Calculated properties

[PBE] CrSi2-type TaGe₂(0001) surface, film 9.0 angstroms in thickness: D(E) averaged from about 0.2 eV below to about 0.2 eV above EF = 0.798 states/eV per atom
[PBEsol] NiB (Cmcm), (001) surface, 10.4 Å film: D(E) averaged from about 0.2 eV below to about 0.2 eV above EF = 0.284 states/eV per atom
[r2SCAN] tetragonal CuO(1 0 1) surface (P4₂/mmc, #131), film 7.6 angstroms in thickness: D(E) averaged from about 0.2 eV below to about 0.2 eV above EF = 0.674 states/eV per atom
[r2SCAN+rVV10] L12 MnPt₃(1 1 1) surface, film 8.9 angstroms in thickness (remark: doubtful): D(E) averaged from about 0.2 eV below to about 0.2 eV above EF = 0.826 states/eV per atom
[PBEsol] orthorhombic ordered PdGe₀.₅Si₀.₅(1 0 0) surface (Pmn2₁, #31), film 3.5 angstroms in thickness: D(E) averaged from about 0.2 eV below to about 0.2 eV above EF = 0.403 states/eV per atom
[revPBE] orthorhombic NiGe (Pnma), (100) surface, 8.1 Å film: D(E) averaged from about 0.2 eV below to about 0.2 eV above EF = 0.568 states/eV per atom
[PBEsol] orthorhombic PdSn₄(0 0 1) surface (Ccce, #68), film 9.6 angstroms in thickness: D(E) averaged from about 0.2 eV below to about 0.2 eV above EF = 0.505 states/eV per atom
[vdW-DF-cx] W3Mo2 (C2/m): D(E) averaged from about 0.2 eV below to about 0.2 eV above EF = 0.524 states/eV per atom
[r2SCAN+D3(BJ)] monoclinic TaWMoS₆ (Cm, #8): D(E) averaged from about 0.2 eV below to about 0.2 eV above EF = 0.279 states/eV per atom
[vdW-DF2] InSbTe3 (R3m), sheet, 3 layers (remark: doubtful): D(E) averaged from about 0.2 eV below to about 0.2 eV above EF = 0.145 states/eV per atom
[PBE] B2 CoAl(1 1 0) surface, film 6.0 angstroms in thickness: D(E) averaged from about 0.2 eV below to about 0.2 eV above EF = 0.885 states/eV per atom
[PBEsol] monoclinic Hf₃C₂N(1 0 0) surface (C2/m, #12), film 20.5 angstroms in thickness: D(E) averaged from about 0.2 eV below to about 0.2 eV above EF = 0.188 states/eV per atom
[PBEsol] orthorhombic CoNi₂Al₃(1 0 0) surface (Cmmm, #65), film 6.1 angstroms in thickness: D(E) averaged from about 0.2 eV below to about 0.2 eV above EF = 0.502 states/eV per atom
[optB88-vdW] PdNiGeSi, (100) thin film, roughly 8 angstroms thick, using the ordered phase's crystallographic axes, outermost germanium atoms replaced by tantalum: D(E) averaged from about 0.2 eV below to about 0.2 eV above EF = 0.508 states/eV per atom
[PBEsol] hexagonal Hf₂S (P6₃/mmc, #194): D(E) averaged from about 0.2 eV below to about 0.2 eV above EF = 0.420 states/eV per atom
[PBEsol] C49-TiSi₂(0 0 1) surface, film 10.7 angstroms in thickness: D(E) averaged from about 0.2 eV below to about 0.2 eV above EF = 0.321 states/eV per atom
[PBE] fcc Pd(0 0 1) surface, film 13.7 angstroms in thickness: D(E) averaged from about 0.2 eV below to about 0.2 eV above EF = 2.172 states/eV per atom
[SCAN] B33 ZrNi(0 0 1) surface (Cmcm, #63), film 6.1 angstroms in thickness: D(E) averaged from about 0.2 eV below to about 0.2 eV above EF = 0.972 states/eV per atom
[PBEsol] L10 PdPt(1 1 0) surface, film 5.8 angstroms in thickness: D(E) averaged from about 0.2 eV below to about 0.2 eV above EF = 1.899 states/eV per atom
[r2SCAN] orthorhombic PtNiSi₂(0 1 0) surface (Pmc2₁, #26), film 5.8 angstroms in thickness: D(E) averaged from about 0.2 eV below to about 0.2 eV above EF = 0.609 states/eV per atom
[PBE] L12 Pt₃Ni(1 1 1) surface, film 9.0 angstroms in thickness (remark: not the ground state): D(E) averaged from about 0.2 eV below to about 0.2 eV above EF = 1.705 states/eV per atom, spin polarisation near the Fermi level = -44.95 %, largest on-site spin moment = 0.880 μB
[r2SCAN] NbW2CrP2 (P4mm), (110) surface, 4.5 Å film (remark: doubtful): D(E) averaged from about 0.2 eV below to about 0.2 eV above EF = 0.590 states/eV per atom
[PBE] orthorhombic TiNbMo₂(0 1 0) surface (Imm2, #44), film 8.8 angstroms in thickness: D(E) averaged from about 0.2 eV below to about 0.2 eV above EF = 1.087 states/eV per atom
[PBE] β-MnO₂(1 0 0) surface (P4₂/mnm, #136), film 11.1 angstroms in thickness (remark: not the ground state): D(E) averaged from about 0.2 eV below to about 0.2 eV above EF = 0.244 states/eV per atom, largest on-site spin moment = 2.468 μB
[r2SCAN] tetragonal RuNiAl₃(1 0 0) surface (I4mm, #107), film 10.7 angstroms in thickness: D(E) averaged from about 0.2 eV below to about 0.2 eV above EF = 0.420 states/eV per atom
[optB88-vdW] CrB-type ScSi(0 0 1) surface, film 12.7 angstroms in thickness: D(E) averaged from about 0.2 eV below to about 0.2 eV above EF = 0.653 states/eV per atom
[PBEsol] marcasite FeTe₂(0 0 1) surface (Pnnm, #58), film 3.9 angstroms in thickness (remark: doubtful): D(E) averaged from about 0.2 eV below to about 0.2 eV above EF = 0.968 states/eV per atom
[LDA] Cu₃Al₂, (001) thin film, film thickness ca. 10 Å, Miller indices {103} in the underlying tetragonal lattice, Co substitution at the outermost Al positions (remark: doubtful): D(E) averaged from about 0.2 eV below to about 0.2 eV above EF = 0.831 states/eV per atom
[LDA] monoclinic Mo₆C₅(1 1 0) surface (C2/m, #12), film 8.8 angstroms in thickness: D(E) averaged from about 0.2 eV below to about 0.2 eV above EF = 0.467 states/eV per atom
[PBEsol] NiCu4 (R-3m), (10-11) surface, 4.3 Å film: D(E) averaged from about 0.2 eV below to about 0.2 eV above EF = 0.589 states/eV per atom
[PBEsol] trigonal ordered Zr₀.₅Ti₀.₅(101̄0) surface (P3̄m1, #164), film 7.9 angstroms in thickness: D(E) averaged from about 0.2 eV below to about 0.2 eV above EF = 1.484 states/eV per atom
[PBE] rhombohedral Nb₂CN(101̄0) surface (R3̄m, #166), film 5.4 angstroms in thickness: D(E) averaged from about 0.2 eV below to about 0.2 eV above EF = 0.448 states/eV per atom